Q: What does HSE06 hybrid DFT give for w-Al0.67Sc0.33N:(Si,C) with Si substituting 4.17% of cations and C substituting 4.17% of anions (stress-free, one quasi-random Al30Sc16Si2C2N46 cell, single domain) (remark: the same calculation in r2SCAN+rVV10 missed its lab check)?
A: The piezo coefficient d33 is 20.1 pm/V, the piezo coefficient d31 is -7.1 pm/V, the piezo coefficient d15 is -2.1 pm/V and the clamped-film piezoelectric coefficient d33,f along c is 11.51 pm/V.

Q: What does r2SCAN + Landauer transport give for S solute at the Σ9 (221)[1-10] STGB in fcc Rh (interstitial, 2.31 solute atoms per nm²) (remark: this method missed its lab check on pure metals' clean boundaries; may not be converged)?
A: The RA_doped − RA_clean is 0.086 fΩ m², the specific resistance is 0.490 fΩ m², the mean electron reflection probability is 52.5 % and the area-normalized Landauer conductance is 1.071 ×10¹⁵ S/m².